First-principles data

Task: estimate the PBE result for orthorhombic Ni1 W1 (Pmm2) (remark: doubtful: it includes the strain energy of another functional's geometry).
Answer: formation energy per atom 0.11 eV/atom

Q: What does revPBE give for monoclinic Cd1 Cu1 F3 (P2/m) (remark: doubtful: it includes the strain energy of another functional's geometry)?
A: The formation energy per atom is -1.63 eV/atom.

Q: What does PBE give for monoclinic ordered Ta0.5Nb0.5C (C2/m)?
A: The formation energy per atom is -0.64 eV/atom.

Q: What does r2SCAN give for cubic Au1 In1 Se8 V4 (F-43m) (remark: doubtful: it includes the strain energy of another functional's geometry)?
A: The formation energy per atom is -0.78 eV/atom.

Task: estimate the PBEsol result for hexagonal Cu2 Nb1 (P6422) (remark: doubtful: it includes the strain energy of another functional's geometry).
Answer: formation energy per atom 0.25 eV/atom

Task: estimate the rev-vdW-DF2 result for Ge2Al2O5 (P-3m1).
Answer: formation energy per atom -1.96 eV/atom

Q: What does LDA give for orthorhombic Nb1 O4 Sb1 (Cmmm) (remark: doubtful: it includes the strain energy of another functional's geometry)?
A: The formation energy per atom is -2.28 eV/atom.

Task: estimate the r2SCAN result for hexagonal C1 Si1 (P-6m2).
Answer: formation energy per atom 1.12 eV/atom
In experiments on C1 Si1 (cubic, beta, F-43m), the formation enthalpy is -65.3 kJ/mol (298.15 K).

Q: What does PBEsol give for rhombohedral Cu1 Sn1 (R-3m)?
A: The formation energy per atom is 0.11 eV/atom.

Q: What does r2SCAN give for monoclinic Ge1 Mg1 O2 (Cm) (remark: doubtful: it includes the strain energy of another functional's geometry)?
A: The formation energy per atom is -1.91 eV/atom.

Task: estimate the PBE result for beta-KP2BiSe6.
Answer: formation energy per atom -0.41 eV/atom

Task: estimate the AM05 result for tetragonal Al1 In1 N4 Sc2 (I-4m2).
Answer: formation energy per atom -1.29 eV/atom

Task: estimate the LDA result for trigonal Mo1 Se2 Te2 W1 (P3m1) (remark: doubtful: it includes the strain energy of another functional's geometry).
Answer: formation energy per atom -0.33 eV/atom

Q: What does PBE+D3(BJ) give for HP3-SiS2?
A: The formation energy per atom is -0.74 eV/atom.
Measurements on SiS2 (Ibam) find a formation enthalpy of -250.6 kJ/mol (298 K).

Task: estimate the r2SCAN result for MgZn2O3 (Cm) (remark: doubtful: it includes the strain energy of another functional's geometry).
Answer: formation energy per atom -2.08 eV/atom

Task: estimate the PBE result for orthorhombic C4 Co1 Sc3 (Immm).
Answer: formation energy per atom -0.52 eV/atom